formula	symmetry	theory	result
cubic AlBaO3	Pm-3m	r²SCAN	calculated density 5.901 g cm⁻³; average nearest-neighbor distance ⟨d_NN⟩ 2.117 Å; a 3.909 Å; average distance from the Al site to its 6 nearest neighbors 1.955 Å
orthorhombic Cu4Lu4SSe7	Imm2	r²SCAN	calculated density 6.295 g cm⁻³; average nearest-neighbor distance ⟨d_NN⟩ 2.471 Å; a 8.480 Å; unit cell dimension b 8.510 Å; lattice parameter c 11.25 Å; average distance from the Lu site to its 4 nearest neighbors 2.652 Å